When HfZr2GeO8 (space group Cmmm) is calculated with WC, the computed energy gap is 2.26 eV. When MgAlInHfO6 (space group R3) is calculated with r2SCAN, the ρ is 6.671 g cm⁻³, the mean nearest-neighbour distance is 1.979 Å, the lattice parameter a is 5.193 Å, the c is 14.09 Å and the ⟨dNN⟩ (In site, 6-fold coordination) is 2.189 Å. We ran optB88-vdW on TaRhCo4 (space group F-43m) and found that its computed energy gap is 0.00 eV. When Mn6ZnSnN2 (space group P4/mmm) is calculated with MACE-MPA-0 (machine-learned potential), the volume per atom is 11.8 Å3/atom. We ran r2SCAN on RuBiO3 (space group Pm-3m) and found that its volume per atom is 12.3 Å3/atom. We ran HSE06 on Mg3HgZnS5 (space group R3m) (under biaxial strain of +0.5% in the (11-20) plane) and found that its c is 49.32 Å, its ρ is 3.627 g cm⁻³, its mean nearest-neighbour distance is 2.435 Å, its minimum first-shell coordination distance d_min of Mg is 2.443 Å, its largest Mg–ligand distance in the first coordination shell is 2.460 Å and its strain perpendicular to the (11-20) plane is -0.431 %. We ran PET-OMat-S (machine-learned potential) on Sc5Co (space group C2/m) (under biaxial strain of +0.5% in the (001) plane) and found that its volume per atom is 21.7 Å3/atom. When SrNiBr6 (space group R-3) is calculated with PBEsol, the second-order elastic constant C33 is 42.67 GPa and the second-order elastic constant C44 is 8.73 GPa. We ran PBEsol+DMFT on SrMnSO6 (space group P312) and found that its computed energy gap is 2.50 eV. When Pt5Sn2 (space group P4/mmm) is calculated with MACE-MPA-0 (machine-learned potential), the B0 is 158 GPa. We ran HSE06 on SrCu2SnSb2 (space group P-3m1) and found that its B0 is 52 GPa. When ZnGeSe (space group P3m1) (constrained to the HgGeSe lattice) is calculated with mBEEF, the DOS within ~0.2 eV of EF is 0.194 states/eV per atom and the ⟨vF⟩ is 4.528 10⁵ m/s.